compound	case	theory	remark	surface deformation energy [eV]	deformation energy of the adsorbate [eV]	interaction energy between the distorted adsorbate and distorted surface [eV]	dispersion component of the adsorption energy from the nonlocal correlation functional [eV]
SiH2(NEt2)2 adsorbed on bare NiSi(010), in the setting Pnma, whose b is the shortest axis	coverage 0.44 per nm², intact	r2SCAN+rVV10	the thin slab distorts; the surface is metastable, as it has a lower form	0.47	1.84	-4.91	-0.87